{"formula": "NbWAlCu", "sg": "Pmm2", "xc": "PBEsol", "lowest optical phonon at the zone centre (negative if imaginary) [cm⁻¹]": -96.91}